First-principles data

At the rev-vdW-DF2 level, the reaction IrCl3* → IrCl2* + Cl* on Ir(111) precovered with 7.8 Si per nm² (1.03 nm² cell) (remark: this method missed its lab check on clean surfaces' barriers; the surface itself rearranges) shows an E_TS relative to the gas-phase reactant of -4.85 eV.

According to rev-vdW-DF2, the NH3* → NH2* + H* step on the (10-15) facet of Ru precovered with 1.2 DMBD per nm² (1.69 nm² cell, dmbd: 2,3-dimethylbutadiene) (remark: this method missed its lab check on clean surfaces' barriers; any barrier to entering the layer is left out) has an E_TS relative to the gas-phase reactant of -0.47 eV.

At the optB88-vdW//rev-vdW-DF2 level, the dissociation of adsorbed CH3OH into adsorbed CH3O and H on CO-precovered Rh(211) (9.4 CO per nm²) (1.07 nm² cell) (remark: the same calculation in rev-vdW-DF2 missed its lab check on clean surfaces' barriers; the layer rearranges into a higher form than its reference, and a lower one may exist; any barrier to entering the layer is left out) shows an E_TS relative to the gas-phase reactant of 0.20 eV.

According to r2SCAN+rVV10//rev-vdW-DF2, the dissociation of adsorbed HCOOH into adsorbed COOH and H on CO-precovered Mo(110) (10.7 CO per nm²) (1.12 nm² cell) (remark: the same calculation in rev-vdW-DF2 missed its lab check on clean surfaces' barriers; the barrier may be too high, as the path starts above the reactants' lowest state; any barrier to entering the layer is left out) has an E_TS relative to the gas-phase reactant of -0.14 eV.